| Compound | Space group | Case | Method | Remark | Result |
|---|---|---|---|---|---|
| cubic Al1 Ni1 | Pm-3m | Pt<sub>Al</sub> center, chemical potentials bounded by the elemental phases or spontaneous vacancy formation, competing compounds not considered | PBEsol on r2SCAN geometries | not checked against measurements | solution energy of Pt under Ni-rich conditions, relative to bulk Pt -0.65 eV; solution energy of Pt under Al-rich conditions, relative to bulk Pt 0.47 eV |
| RuAl | Pm-3m | Fe on Al's site | RPBE on r2SCAN geometries | not checked against measurements | solution energy of Fe relative to bulk Fe and bulk Al 1.24 eV |
| an extra Sb atom in amorphous Ti42C17N41 | - | relaxed from the largest voids, mean over sites | RPBE on r2SCAN geometries | not checked against measurements; a learned potential made the glass | E<sub>sol</sub> (ref. bulk Sb) 1.83 eV |
| FSG (SiOF) with 7 at.% F (modeled as Si<sub>36</sub>F<sub>8</sub>O<sub>68</sub>) | - | one Cl2 molecule, most stable site in a single supercell, center 2.8 Å from the nearest unperturbed host atom, shortest guest–host distance d(Cl–O) = 2.82 Å | r2SCAN+rVV10 | not checked against measurements; the glass is a bond-switching model | energy of solution from the gas phase (negative if energetically favourable) -0.46 eV; ZPE correction to the solution energy 0.03 eV |
| Pb-atom interstitial in amorphous SiCN:H film material with hydrogen concentration of 39 at.% | - | +2 charge state, Fermi level at the middle of the gap, averaged over supercells using the most stable site in each | PBEsol on r2SCAN geometries | not checked against measurements; the glass is a bond-switching model; the glass settled further in some cells | E<sub>sol</sub> (ref. bulk Pb) 3.17 eV; formation energy with μ_Pb set to the energy of an isolated Pb atom -0.18 eV |
| TaN | P-62m | interstitial F, most stable site, F next to 4 Ta and 6 N, F taken from F2 gas | PBEsol on rescaled r2SCAN geometries | not checked against measurements | solution energy without ZPE correction -0.78 eV; zero-point-corrected dissolution energy (zero-point term from r²SCAN) -0.72 eV |
| orthorhombic Si2 Ti1 | Fddd | P at a vacancy trap on the Si sublattice, 5 Ti and 9 Si around P, counting Si vacancy formation relative to pure Si, P supplied by PH<sub>3</sub> with loss of H<sub>2</sub> | PBEsol on rescaled r2SCAN geometries | not checked against measurements | solution energy without ZPE correction -0.55 eV; zero-point-corrected dissolution energy (zero-point term from r²SCAN) -0.74 eV |
| IrSi | Pnma | C trapped at a vacancy of Ir, C next to 3 Si and 1 Ir, including the vacancy's formation, C taken from diamond, removed Ir referred to the pure element | RPBE on rescaled r2SCAN geometries | not checked against measurements | solution energy without ZPE correction 3.58 eV |
| Os | P63/mmc | interstitial O, most stable site, O next to 4 Os, O taken from O2 gas | r2SCAN+rVV10 on rescaled r2SCAN geometries | the same calculation in r2SCAN missed its lab check on heats of solution | solution energy without ZPE correction 2.48 eV; zero-point-corrected dissolution energy (zero-point term from r²SCAN) 2.57 eV |
| low-density amorphous SiO<sub>2</sub> with a single In interstitial | - | +1 charge state, Fermi level at the middle of the gap, averaged over supercells using the most stable site in each | HSE06 on r2SCAN geometries | not checked against measurements; the glass is a bond-switching model | formation energy with μ_In set to the energy of an isolated In atom -2.09 eV |
| cubic Al | Fm-3m | H<sub>i</sub> center, H absorbed from H<sub>2</sub> gas into its preferred site, coordinated to 4 Al | r²SCAN | - | solution energy without ZPE correction 0.84 eV; ZPE-corrected solution energy 0.88 eV |
| interstitial Bi in amorphous Ta<sub>36</sub>Si<sub>14</sub>N<sub>50</sub> | - | largest-void insertion with ionic relaxation, mean of the per-site values | r²SCAN | not checked against measurements; a learned potential made the glass; the glass settled further at some sites | E<sub>sol</sub> (ref. bulk Bi) 2.43 eV |
| borosilicate glass with an atomic ratio B:Si = 4:15 (modeled as Si<sub>30</sub>B<sub>8</sub>O<sub>72</sub>) | - | one H2 molecule, most stable site in a single supercell, center 3.18 Å from the nearest unperturbed host atom, shortest guest–host distance d(H–O) = 2.86 Å | rev-vdW-DF2 on r2SCAN+rVV10 geometries | not checked against measurements; the glass is a bond-switching model | energy of solution from the gas phase (negative if energetically favourable) -0.16 eV |
| Ni2Al3 | P-3m1 | O trapped at a vacancy of Ni, O next to 4 Al, including the vacancy's formation, O taken from H2O with release of H2, removed Ni referred to the pure element | PBEsol on rescaled r2SCAN geometries | not checked against measurements | solution energy without ZPE correction 1.20 eV; zero-point-corrected dissolution energy (zero-point term from r²SCAN) 0.97 eV |
| cubic Al1 Ni3 | Pm-3m | C at a vacancy trap on the Ni sublattice, C with 5 neighboring Ni, incl. vacancy formation, μ_C from CH<sub>4</sub> with H<sub>2</sub> released, μ_Ni from pure Ni | PBEsol on rescaled r2SCAN geometries | not checked against measurements; run without spin, though r2SCAN would give the crystal moments | solution energy without ZPE correction 2.36 eV; zero-point-corrected dissolution energy (zero-point term from r²SCAN) 1.83 eV |
| cubic W | Im-3m | Co<sub>W</sub> center | RPBE on r2SCAN geometries | not checked against measurements | dissolution energy of Co, referenced to bulk Co 1.00 eV |
| tetragonal Ir1 O2 | P4<sub>2</sub>/mnm | W<sub>i</sub> center | optB86b-vdW on r2SCAN geometries | not checked against measurements; it pushes an atom of Ir off its site | dissolution energy of W, referenced to bulk W 2.54 eV |
| amorphous HfO2 | - | one Ar atom, at one cell's lowest site, centred 1.68 Å from the nearest atom of the undisturbed glass, closest contact Ar to O 2.62 Å | rev-vdW-DF2 on r2SCAN+rVV10 geometries | not checked against measurements; a learned potential made the glass; bonds of the glass change | energy of solution from the gas phase (negative if energetically favourable) 1.72 eV |
| cubic Al2 Pt1 | Fm-3m | C at a vacancy trap on the Al sublattice, C next to 4 Al and 1 Pt, host Pt displaced off the lattice sites, including the vacancy's formation, C taken from CH4 with release of H2, removed Al referred to the pure element | RPBE on rescaled r2SCAN geometries | not checked against measurements | solution energy without ZPE correction 5.22 eV; zero-point-corrected dissolution energy (zero-point term from r²SCAN) 4.66 eV |
| Ge-atom interstitial in amorphous SiCN:H film material with hydrogen concentration of 39 at.% | - | +2 charge state, Fermi level at the middle of the gap, averaged over supercells using the most stable site in each | HSE06 on r2SCAN geometries | not checked against measurements; the glass is a bond-switching model | formation energy with μ_Ge set to the energy of an isolated Ge atom -0.16 eV |
| orthorhombic Ni1 Si1 | Pnma | Cl<sub>i</sub> center, most stable site, Cl takes a site of Si and pushes that atom out, Cl next to 6 Ni and 3 Si, one Si atom moved from its own site to a site of Ni, host Ni displaced off the lattice sites, Cl taken from HCl with release of H2 | PBEsol on rescaled r2SCAN geometries | not checked against measurements; the small cell strains the interstitial, raising its energy | solution energy without ZPE correction 5.48 eV; zero-point-corrected dissolution energy (zero-point term from r²SCAN) 5.47 eV |
| Zn-atom interstitial in amorphous SiCN:H film material with hydrogen concentration of 39 at.% | - | +2 charge state, Fermi level at the middle of the gap, averaged over supercells using the most stable site in each | DD-PBE0 on r2SCAN geometries | not checked against measurements; the glass is a bond-switching model; the glass settled further in some cells | formation energy with μ_Zn set to the energy of an isolated Zn atom 1.58 eV |
| organosilicate glass (SiCOH) with CH3/Si = 2/3 (Si<sub>27</sub>C<sub>18</sub>O<sub>45</sub>H<sub>54</sub> model) | - | one Ar atom, most stable site in a single supercell, center 2.81 Å from the nearest unperturbed host atom, shortest guest–host distance d(Ar–H) = 2.90 Å | r2SCAN on r2SCAN+rVV10 geometries | not checked against measurements; the glass is a bond-switching model | energy of solution from the gas phase (negative if energetically favourable) -0.03 eV |
| interstitial Ge in amorphous Si<sub>3</sub>N<sub>4</sub> | - | +4 charge state, Fermi level at the middle of the gap, averaged over supercells using the most stable site in each | DD-PBE0 on r2SCAN geometries | not checked against measurements; a learned potential made the glass; the guest binds to a flaw of the glass in some cells | formation energy with μ_Ge set to the energy of an isolated Ge atom 2.52 eV |
| Si<sub>36</sub>N<sub>22</sub>C<sub>28</sub>H<sub>54</sub> model of a-SiCN:H at 39 at% H | - | one HCl molecule, most stable site in a single supercell, center 2.37 Å from the nearest unperturbed host atom, shortest guest–host distance d(H–N) = 2.00 Å | r2SCAN on r2SCAN+rVV10 geometries | not checked against measurements; the glass is a bond-switching model; for the intact gas, which may also react with the glass | energy of solution from the gas phase (negative if energetically favourable) -0.11 eV |
| amorphous SiO2 | - | one H2 molecule, at one cell's lowest site, centred 3.06 Å from the nearest atom of the undisturbed glass, closest contact H to O 2.78 Å | r2SCAN on r2SCAN+rVV10 geometries | not checked against measurements; a learned potential made the glass | energy of solution from the gas phase (negative if energetically favourable) -0.05 eV |
| interstitial Ir in amorphous Ta<sub>50</sub>Si<sub>20</sub>N<sub>30</sub> | - | largest-void insertion with ionic relaxation, mean of the per-site values | RPBE on r2SCAN geometries | not checked against measurements; a learned potential made the glass; the glass settled further at some sites | E<sub>sol</sub> (ref. bulk Ir) -0.50 eV |
| Mo2N | I41/amd | Ru on Mo's site, rich limits set by the pure elements or spontaneous vacancies, ignoring other compounds | PBEsol on r2SCAN geometries | not checked against measurements; the host's order may not be its lowest; the perfect host can distort, which makes this less sure; may not be converged with the cell's size | solution energy of Ru under Mo-rich conditions, relative to bulk Ru 0.49 eV; solution energy of Ru under N-rich conditions, relative to bulk Ru 0.19 eV |
| an extra Cu atom in amorphous Ti38B25N37 | - | relaxed from the largest voids, mean over sites | RPBE on r2SCAN geometries | not checked against measurements; a learned potential made the glass; the glass settled further at some sites | E<sub>sol</sub> (ref. bulk Cu) 1.07 eV |
| tetragonal Al3 Ti1 | I4/mmm | B at a vacancy trap on the Ti sublattice, B next to 5 Al and 3 Ti, host Al displaced off the lattice sites, including the vacancy's formation, B taken from α-rhombohedral B, removed Ti referred to the pure element | r²SCAN | not checked against measurements; a site further from the vacancy may bind it more | solution energy without ZPE correction 3.57 eV |
| tetragonal Al2 Cu1 | I4/mcm | Cl at a vacancy trap on the Al sublattice, Cl adjacent to 4 Al and 2 Cu, including the cost of creating the Al vacancy, relative to gas-phase Cl<sub>2</sub> and pure aluminum | r²SCAN | not checked against measurements | solution energy without ZPE correction 1.01 eV; ZPE-corrected solution energy 1.03 eV |
| an extra Sb atom in fluorosilicate glass (SiOF) with 7% F | - | charge -1, Fermi level at mid-gap, mean over cells' lowest sites | HSE06 on r2SCAN geometries | not checked against measurements; the glass is a bond-switching model | formation energy with μ_Sb set to the energy of an isolated Sb atom 2.94 eV |